- GeCo in Pm-3m, no. 221, (110) surface plane, 4.1 Å film: PBE average DOS within approximately ±0.2 eV of the Fermi level 0.998 states/eV per atom, spin polarisation in the vicinity of the Fermi level -45.41 %, highest spin moment of any atom 0.674 μ_B
- CdBiS2Br in C2/m, no. 12, (110) surface plane, 7.8 Å film: MACE-MPA-0 (machine-learned potential) surface energy σ 0.2 J/m²